1. Hg4ScF5 (space group Cmmm): rev-vdW-DF2 net magnetization 0.00 Bohr magnetons per atom
2. strontium palladium copper hydride Sr2PdCuH6 (space group Fm-3m): r²SCAN net magnetization 0.00 Bohr magnetons per atom
3. YSc2Se3I3 (space group Pmmn): r²SCAN+rVV10 net magnetization 0.00 Bohr magnetons per atom
4. In3AsSe2S (space group R3m): HSE06+D3 net magnetization 0.00 Bohr magnetons per atom